First-principles data

compound  space group  system  method  remark  result
reaction AlH2(N(CH3)3)* → AlH2* + N(CH3)3* on Al-terminated γ-TiAl(110)  -  -  optB88-vdW//rev-vdW-DF2  this method puts whole depositions too far uphill  reaction energy E_rxn, non-interacting separate adsorbates 0.05 eV
isolated neutral Be–Y atom pair  -  pair potential normalized to the Coulomb repulsion of the bare nuclei, lowest electronic state obtained  scalar-relativistic r2SCAN  not checked against measurements  interatomic screening function at 0.35 Å separation 0.153; interatomic screening function at 0.4 Å separation 0.125; interatomic screening function at 0.45 Å separation 0.102; interatomic screening function at 0.5 Å separation 0.0846; interatomic screening function at 0.6 Å separation 0.0599; interatomic screening function at 0.7 Å separation 0.0441
ZnTe  F4̄3m, #216  Shockley partial with its Burgers vector at 30° to the dislocation line, Burgers vector 1/6⟨112⟩, line along ⟨110⟩, glide plane (111), core structure: glide set, unreconstructed, dipole array with cores 20 Å apart  dielectric-dependent r2SCAN hybrid on r2SCAN geometries  the same calculation in HSE06 missed its lab check  energy of the highest occupied state above the bulk valence band maximum, taken over both cores, for a bulk band gap of 2.5 eV 0.63 eV; lowest empty electronic level of the two cores, referenced to the bulk Ev (Eg,bulk = 2.5 eV) 2.25 eV
CH₃CH₂I* → CH₂CH₂I* + H* on Rh(111)  -  -  r2SCAN+rVV10//rev-vdW-DF2  the same calculation in rev-vdW-DF2 missed its lab check; the slab's lower magnetic state isn't used; a reactant or product has no intact minimum; further bonds break past the saddle  activation energy (Ea) relative to the adsorbed reactant state 0.21 eV; transition-state energy relative to the gas-phase reactant -1.36 eV
BuSH adsorbed on bare Si(100), with buckled dimers (p(2×2))  -  associative (non-dissociative) adsorption at 0.85 nm⁻²  rev-vdW-DF2//r2SCAN+rVV10  the same calculation in r2SCAN+rVV10 missed its lab check  E_ads (negative for stable adsorption) -1.42 eV
amorphous InGaZnO4 of low density (5.24 g/cm³)  -  O atom (bonded to 1 In and 2 Ga; 3.22 Å from the defect) at an O vacancy (charge 0; the missing O was bonded to 1 Ga and 3 Zn; nearest metals Ga at 1.6 Å, Zn at 1.7 Å, Zn at 2.5 Å, Zn at 2.6 Å and Zn at 3.7 Å)  r2SCAN  not checked against measurements; a learned potential made the glass; with the core hole its sign may differ  ΔEB(O 1s, initial state) with respect to the pristine-film O average -0.10 eV; initial-state oxygen 1s core-electron binding energy minus that of the same atom without the defect -0.35 eV
COH on the mixed hafnium/nitrogen-terminated HfN (100) surface  -  -  rev-vdW-DF2  the program warned about an electronic state  shortest C–N bond length between adsorbate and surface 1.43 Å; shortest C–Hf bond length between adsorbate and surface 2.31 Å; shortest O–Hf bond length between adsorbate and surface 2.44 Å; C–O bond length in the adsorbate 1.55 Å; O–H bond length in the adsorbate 0.97 Å
Mo((CH3)3CNH2)((CH3)3CN)(NH2) adsorbed on Mo/N-terminated β-Mo2N(001)  -  -  rev-vdW-DF2  this method missed its lab check  formation energy relative to Mo(s), CH₄(g), NH₃(g) and H₂(g) 2.40 eV